hexagonal TaSi₂ (space group P6₂22), interstitial carbon, most stable position, C coordination: 2 Si + 1 Ta, C precursor: CH₄, by-product: H₂ by r²SCAN (remark: not checked against measurements) => dissolution energy neglecting zero-point vibrations 4.80 eV, dissolution energy including zero-point vibrational energy 4.27 eV
TiN (space group Fm-3m), Ir on Ti's site, rich limits set by the pure elements or spontaneous vacancies, ignoring other compounds by RPBE on r²SCAN geometries (remark: not checked against measurements) => solution energy of Ir under Ti-rich conditions, relative to bulk Ir 5.35 eV, solution energy of Ir under N-rich conditions, relative to bulk Ir 3.58 eV
an extra In atom in amorphous Hf41Si11N48, relaxed from the largest voids, mean over sites by PBEsol on r²SCAN geometries (remark: not checked against measurements; a learned potential made the glass) => solution energy referenced to bulk In 1.21 eV
cubic NiAl (space group Pm3̄m), cadmium-on-nickel substitution by PBEsol on r²SCAN geometries (remark: not checked against measurements) => dissolution energy of Cd with elemental bulk Cd and Ni as reference states 2.61 eV
tetragonal Nb₄N₃ (space group I4/mmm), interstitial manganese by RPBE on r²SCAN geometries (remark: not checked against measurements) => solution energy of Mn relative to bulk Mn 3.94 eV
orthorhombic Ni₂Si (space group Pnma), lanthanum-on-nickel substitution, most stable of the symmetry-inequivalent sites, chemical-potential limits from the pure elements or the onset of spontaneous vacancies, other compounds neglected by r²SCAN (remark: not checked against measurements) => solution energy of La under Ni-rich conditions, relative to bulk La 4.64 eV, solution energy of La under Si-rich conditions, relative to bulk La 3.85 eV
hexagonal Ta₂AlC (space group P6₃/mmc), molybdenum-on-aluminum substitution by RPBE on r²SCAN geometries (remark: not checked against measurements) => dissolution energy of Mo with elemental bulk Mo and Al as reference states 1.11 eV
cubic PtAl₂ (space group Fm3̄m), interstitial phosphorus, ground-state site, P displaces host Pt from its site, 8-fold Al coordination, ejected Pt off the lattice, P supplied by PH₃, H₂ released by RPBE on rescaled r²SCAN geometries (remark: not checked against measurements; the lowest interstitial has a host atom off its site, which may take a high barrier to reach; in the undisturbed crystal it would dissolve less, bind to vacancies much more strongly and perhaps move faster) => dissolution energy neglecting zero-point vibrations 0.33 eV, solution energy E_sol with r²SCAN ZPE 0.14 eV
orthorhombic ZrSi₂ (space group Cmcm), ruthenium-on-silicon substitution, most stable of the symmetry-inequivalent sites, chemical-potential limits from the pure elements or the onset of spontaneous vacancies, other compounds neglected by r²SCAN (remark: not checked against measurements) => solution energy of Ru under Zr-rich conditions, relative to bulk Ru -0.11 eV, solution energy of Ru under Si-rich conditions, relative to bulk Ru 0.68 eV
hexagonal VN (space group P6̄m2), tin-on-nitrogen substitution, element-rich limits at μi = μi(pure element) or where a vacancy formation energy reaches zero, other compounds neglected by optB86b-vdW on r²SCAN geometries (remark: not checked against measurements) => solution energy of Sn under V-rich conditions, relative to bulk Sn 9.76 eV, solution energy of Sn under N-rich conditions, relative to bulk Sn 12.50 eV
interstitial Ta atom in organosilicate glass (SiCOH) with 25% CH₂ bridges, +3 charge state, Fermi level at the middle of the gap, averaged over supercells using the most stable site in each by r²SCAN (remark: not checked against measurements; the glass is a bond-switching model) => solution energy referenced to bulk Ta 8.50 eV, formation energy with μ_Ta set to the energy of an isolated Ta atom 0.58 eV
amorphous Si₅₂N₅₆H₁₆ (a model of Si-rich SiN:H at 13 at.% H concentration), one Ar atom, min.-energy site, 1 cell, d(center–nearest atom) = 2.47 Å in pristine glass, min. contact d(Ar···H) = 2.62 Å by r²SCAN on r²SCAN+rVV10 geometries (remark: not checked against measurements; the glass is a bond-switching model) => energy of solution from the gas phase (negative if energetically favourable) 0.25 eV
tetragonal TiAlN₂ (space group I4₁/amd), one I atom captured by the Al monovacancy, I next to 6 N and 1 Ti, one Ti atom moved from its own site to a site of Al, including the vacancy's formation, I taken from HI with release of H2, removed Al referred to the pure element by r²SCAN (remark: not checked against measurements) => dissolution energy neglecting zero-point vibrations 11.59 eV, dissolution energy including zero-point vibrational energy 11.62 eV
tetragonal TiTaN₂ (space group I4₁/amd), interstitial palladium, atomically ordered alloy by optB86b-vdW on r²SCAN geometries (remark: not checked against measurements) => solution energy of Pd relative to bulk Pd 8.81 eV
tetragonal W₂N (space group I4₁/amd), nickel-on-nitrogen substitution by PBEsol on r²SCAN geometries (remark: not checked against measurements; the host's order may not be its lowest) => dissolution energy of Ni with bulk Ni and N₂ as reference states 3.99 eV
an extra Ni atom in hydrogenated amorphous silicon carbonitride (SiCN:H) with 21% H, charge +1, Fermi level at mid-gap, mean over cells' lowest sites by r²SCAN+rVV10 on r²SCAN geometries (remark: not checked against measurements; the glass is a bond-switching model; the guest binds to a flaw of the glass in some cells; the glass settled further in some cells) => solution energy referenced to bulk Ni 1.23 eV, formation energy with μ_Ni set to the energy of an isolated Ni atom -3.62 eV
cubic NbC (space group Fm3̄m), beryllium-on-carbon substitution by optB86b-vdW on r²SCAN geometries (remark: not checked against measurements) => dissolution energy of Be with bulk Be and diamond as reference states 1.56 eV
cubic RhAl (space group Pm3̄m), molybdenum-on-rhodium substitution by PBEsol on r²SCAN geometries (remark: not checked against measurements) => dissolution energy of Mo with elemental bulk Mo and Rh as reference states 2.16 eV
orthorhombic Mo₂C (space group Pbcn), beryllium-on-molybdenum substitution by PBEsol on r²SCAN geometries (remark: not checked against measurements) => dissolution energy of Be with elemental bulk Be and Mo as reference states 1.37 eV
an extra Pt atom in amorphous Al2O3, charge +4, Fermi level at mid-gap, mean over cells' lowest sites by r²SCAN (remark: not checked against measurements; a learned potential made the glass; charge or spin leaves the guest in some cells; an electronic state is unsure) => solution energy referenced to bulk Pt 9.33 eV, formation energy with μ_Pt set to the energy of an isolated Pt atom 3.67 eV
TaN (space group P-6m2), Ga on Ta's site, rich limits set by the pure elements or spontaneous vacancies, ignoring other compounds by r²SCAN (remark: not checked against measurements) => solution energy of Ga under Ta-rich conditions, relative to bulk Ga 4.29 eV, solution energy of Ga under N-rich conditions, relative to bulk Ga 1.63 eV
additional platinum atom in the amorphous Ta₄N matrix, initially placed in the largest voids and relaxed, averaged over sites by PBEsol on r²SCAN geometries (remark: not checked against measurements; a learned potential made the glass) => solution energy referenced to bulk Pt -1.69 eV
interstitial Be atom in fluorinated silicate glass (SiOF) containing 7% F, +2 charge state, Fermi level at the middle of the gap, averaged over supercells using the most stable site in each by PBEsol on r²SCAN geometries (remark: not checked against measurements; the glass is a bond-switching model) => solution energy referenced to bulk Be 1.36 eV, formation energy with μ_Be set to the energy of an isolated Be atom -2.63 eV
RuAl (space group Pm-3m), Be on Al's site, rich limits set by the pure elements or spontaneous vacancies, ignoring other compounds by RPBE on r²SCAN geometries (remark: not checked against measurements) => solution energy of Be under Ru-rich conditions, relative to bulk Be 0.06 eV, solution energy of Be under Al-rich conditions, relative to bulk Be 1.32 eV
hexagonal Pd₂Si (space group P6̄2m), molybdenum-on-palladium substitution, most stable of the symmetry-inequivalent sites, chemical-potential limits from the pure elements or the onset of spontaneous vacancies, other compounds neglected by optB86b-vdW on r²SCAN geometries (remark: not checked against measurements) => solution energy of Mo under Pd-rich conditions, relative to bulk Mo 1.75 eV, solution energy of Mo under Si-rich conditions, relative to bulk Mo 0.74 eV
RhSi (space group Pnma), Ni on Si's site by r²SCAN (remark: not checked against measurements) => dissolution energy of Ni with elemental bulk Ni and Si as reference states 2.67 eV
cubic Mo₃Al (space group Pm3̄n), manganese-on-aluminum substitution, element-rich limits at μi = μi(pure element) or where a vacancy formation energy reaches zero, other compounds neglected by RPBE on r²SCAN geometries (remark: not checked against measurements) => solution energy of Mn under Mo-rich conditions, relative to bulk Mn 0.33 eV, solution energy of Mn under Al-rich conditions, relative to bulk Mn 1.26 eV
tetragonal Ta₄N₃ (space group I4/mmm), interstitial carbon, minimum-energy position, CN = 6 (C–Ta), via dissociation of CH₄ into dissolved C and free H₂ by PBEsol on rescaled r²SCAN geometries (remark: not checked against measurements) => dissolution energy neglecting zero-point vibrations 0.80 eV, solution energy E_sol with r²SCAN ZPE 0.27 eV
cubic ZrN (space group Fm3̄m), palladium-on-zirconium substitution by r²SCAN (remark: not checked against measurements) => dissolution energy of Pd with elemental bulk Pd and Zr as reference states 4.26 eV
cubic NiSi₂ (space group Fm3̄m), rhenium-on-nickel substitution by PBEsol on r²SCAN geometries (remark: not checked against measurements) => dissolution energy of Re with elemental bulk Re and Ni as reference states 0.77 eV
additional iridium atom in the amorphous WO₃ matrix, +1 charge state, Fermi level at the middle of the gap, averaged over supercells using the most stable site in each by HSE06 on r²SCAN geometries (remark: not checked against measurements; a learned potential made the glass; charge or spin leaves the guest in some cells; an electronic state is unsure) => formation energy with μ_Ir set to the energy of an isolated Ir atom -6.09 eV
tetragonal NbAl₃ (space group I4/mmm), ruthenium-on-niobium substitution, element-rich limits at μi = μi(pure element) or where a vacancy formation energy reaches zero, other compounds neglected by RPBE on r²SCAN geometries (remark: not checked against measurements) => solution energy of Ru under Nb-rich conditions, relative to bulk Ru 0.55 eV, solution energy of Ru under Al-rich conditions, relative to bulk Ru -1.12 eV